Task: estimate the r²SCAN+rVV10 result for H2 adsorbed on amorphous HfO₂ at an OH density of 6.7 per nm² on which Ru(dmpd)2 has reacted with a surface O-H* to give O-Ru(dmpd)* and Hdmpd (1.19 nm² cell) (remark: not checked against measurements; one patch of a glass that a learned potential made; the precursor's own reaction is doubtful).
Answer: energy of molecular adsorption, with negative values meaning bound -0.40 eV

Q: What does optB88-vdW//r²SCAN+rVV10 give for the reaction [C2H4S2]H* + MoO2Cl2 → [C2H4S2]MoO2Cl* + HCl at a full inhibitor layer of 1,2-ethanedithiol (bound by ethanedithiol → C2H5S2* + ½ H2; 3.4 per nm²) on clean TiN(100) (1.78 nm² cell) (remark: not checked against measurements; the reference layer relaxed to a lower form)?
A: The ΔE_rxn (separated reactants → separated products) is -0.30 eV.